DFT results

With LDA, we obtain for the (11-20) surface of VSiC2 (space group R3m) (4.6 Å film) a density of states within about 0.2 eV of the Fermi level of 0.413 states/eV per atom.